* Ag5ClF4 [#87]: DFT-r2SCAN mh* (ab plane) 1.9 m_e, c-axis hole effective mass 2.2 m_e
* Co2V2O7 [C2/m]: r2SCAN+U mh* along b 2.4 m_e, hole effective mass along the a axis 4.5 m_e
* lithium manganese chloride (Li2Mn2Cl7) [#12]: r2SCAN+U+rVV10 hole eff. mass (11° from [10−1]) 0.79 m_e, hole eff. mass (20° from [101]) 3.3 m_e, mh* along b 3.9 m_e
* FrK3S2 [Pmc21]: r2SCAN+rVV10 c-axis hole effective mass 2.4 m_e, hole effective mass along the a axis 2.8 m_e, mh* along b 4.5 m_e
* CaY2Se2S2 [P2/m]: r2SCAN+rVV10 hole eff. mass (12° from [10−1]) 0.70 m_e, mh* along b 1.5 m_e, hole eff. mass (13° from [101]) 1.5 m_e
* 2H-tantalum(IV) sulfide: r2SCAN+rVV10 mh* (ab plane) 1.1 m_e, c-axis hole effective mass 4.6 m_e
* Rb2CrCl3F [#71]: r2SCAN+U+rVV10 mh* along b 0.72 m_e
* Er2Te4SO14 [#2]: DFT-r2SCAN hole eff. mass (22° from [1−11]) 4.1 m_e, hole eff. mass (22° from [110]) 6.5 m_e, hole eff. mass (21° from [011]) 11 m_e
* sodium lithium mercury fluoride (Na2LiHgF6) [#1]: DFT-r2SCAN hole eff. mass (16° from [1−1−1]) 2.4 m_e, hole eff. mass (12° from [1−11]) 7.9 m_e, hole eff. mass (19° from [11−1]) 11 m_e
* sanbornite (barium disilicate): DFT-r2SCAN mh* along b 1.8 m_e, hole effective mass along the a axis 11 m_e, c-axis hole effective mass 19 m_e
* barium silver selenide (BaAg2Se2) [#141]: r2SCAN+rVV10 mh* (ab plane) 0.55 m_e, c-axis hole effective mass 1.6 m_e
* C4H18Cl6Hg3N2O2S2 [P-1]: r2SCAN+rVV10 hole eff. mass (4° from bc-plane normal) 2.3 m_e, hole eff. mass (7° from [01−1]) 5.3 m_e, hole eff. mass (9° from [011]) 12 m_e
* Pd(BF4)F [C2/c]: r2SCAN+rVV10 hole effective mass at 2 degrees from the crystallographic c direction 8.0 m_e
* selenium [#9]: r2SCAN+rVV10 hole effective mass at 3° from the normal to the ab plane 0.68 m_e, mh* along b 2.5 m_e, hole effective mass at 3° from the a axis 2.8 m_e [observed: Se (trigonal, P3121): hole mass 1.4 m_e (density-of-states)]
* Cs2Zr(AsO4)2 [#147]: DFT-r2SCAN mh* (ab plane) 20 m_e, c-axis hole effective mass 38 m_e
* Cs2TcOF5 [#107]: DFT-r2SCAN mh* (ab plane) 11 m_e
* C22H16F6O2S2 [#2]: r2SCAN+rVV10 effective mass of holes at 2° to the b-axis 2.2 m_e, hole eff. mass (21° from [101]) 27 m_e
* C18H10N4 [C2/c]: r2SCAN+rVV10 c-axis hole effective mass 2.4 m_e, mh* along b 4.1 m_e
* bulk Janus 2H-molybdenum sulfide selenide: r2SCAN+rVV10 mh* (ab plane) 0.75 m_e, c-axis hole effective mass 1.1 m_e
* potassium sodium niobium bromide (KNaNbBr6) [#163]: r2SCAN+rVV10 mh* (ab plane) 4.0 m_e, c-axis hole effective mass 4.8 m_e
* CoSeO4·5H2O [P-1]: r2SCAN+U+rVV10 hole effective mass at 30° from the normal to the ab plane 14 m_e, hole effective mass at 13° from the a axis 26 m_e, effective mass of holes at 38° to the b-axis 47 m_e
* cesium potassium cadmium hydride (CsKCdH4) [#63]: DFT-r2SCAN c-axis hole effective mass 0.52 m_e, hole effective mass along the a axis 1.4 m_e, mh* along b 5.3 m_e
* mercury zinc sulfide (HgZnS2) [#8]: DFT-r2SCAN mh* along b 0.27 m_e, hole effective mass at 21° from the normal to the ab plane 0.88 m_e, hole effective mass at 21° from the a axis 2.5 m_e
* sodium cadmium scandium fluoride (NaCdScF6) [#102]: DFT-r2SCAN mh* (ab plane) 3.6 m_e